tin monoxide (#29) / DD-PBE0 / computed VBM–CBM gap: 2.4 eV; vs observed: SnO (P4/nmm): band gap 0.7 eV
germanium (#136) / SCAN / computed VBM–CBM gap: 1.1 eV
B4 Hf1 Y1 (#191) / hybrid DFT (HSE06) / computed VBM–CBM gap: 0.0 eV
Ga8TeSe7 (P3m1), +1.5% uniaxial strain along [11-20], other dimensions held / HSE06+D3(BJ) / computed VBM–CBM gap: 1.4 eV